Computed values

Crystal	Space group	Functional	Result
IrSb2	P21/c	DFT-HSE06	theoretical E_g (direct) 1.07 eV
triclinic C20H19O4NS	P1, No. 1	r2SCAN+D4	theoretical band gap 2.43 eV
monoclinic Cr2Tb2C3	C2/m, No. 12	DFT-r2SCAN	shear modulus of elasticity 75 GPa; Young modulus 193 GPa
tetragonal BeNa3H5	I4/mcm, No. 140	r2SCAN+rVV10	cell volume per atom 10.8 Å^3/atom